First-principles data

Within PET-OMat-S (machine-learned potential), Hf8AlPb3 in P422, No. 89 is found to have a transverse acoustic velocity vT in polycrystalline form of 2.252 km/s and a Debye temperature (elastic) of 261.9 K.
Within MACE-MPA-0 (machine-learned potential), ordered TiMnAl0.5Ga1.5 in I4mm, No. 107 is found to have a transverse acoustic velocity vT in polycrystalline form of 3.145 km/s and a Debye temperature (elastic) of 425.1 K.
Within DFT-PBEsol, ordered CuIn0.5Ga0.5Se0.5S1.5 in Cm, No. 8 is found to have a transverse acoustic velocity vT in polycrystalline form of 2.448 km/s and a Debye temperature (elastic) of 300.0 K.
Tl2In3P3S3 in Pm, No. 6 was studied in PET-OMat-S (machine-learned potential), where its transverse acoustic velocity vT in polycrystalline form equals 1.786 km/s and its Debye temperature (elastic) equals 193.9 K.